First-principles data

Within HSE06, C24H22O4 in P-1 is found to have a theoretical smallest direct band-gap energy Eg,dir of 4.06 eV and a theoretical band gap with SOC of 4.02 eV.
Within r2SCAN, CuSe₂Y in No. 14 is found to have a theoretical smallest direct band-gap energy Eg,dir of 1.21 eV.
Within HSE06, C₁₄H₁₃NO₄S in No. 4 is found to have a theoretical smallest direct band-gap energy Eg,dir of 4.37 eV and a theoretical band gap with SOC of 4.34 eV.
Within HSE06, Cl₆HoInSn in No. 149 (remark: 4f levels left out) is found to have a theoretical smallest direct band-gap energy Eg,dir of 4.08 eV, a theoretical band gap with SOC of 3.88 eV and a theoretical smallest same-k valence-to-conduction gap with SOC of 4.02 eV.
Br₄FeRa in No. 98 was studied in r²SCAN+U+rVV10, where its theoretical smallest direct band-gap energy Eg,dir equals 2.92 eV and its theoretical band gap with SOC equals 2.86 eV.
CuMo₂O₈Zn in No. 1 was studied in r2SCAN, where its theoretical smallest direct band-gap energy Eg,dir equals 0.99 eV.
Cs2Cd2SeS2 in C2/m was studied in HSE06, where its theoretical smallest direct band-gap energy Eg,dir equals 1.91 eV and its theoretical band gap with SOC equals 1.90 eV.
Within HSE06, CsK2TiF6 in P21/c is found to have a theoretical smallest direct band-gap energy Eg,dir of 3.29 eV.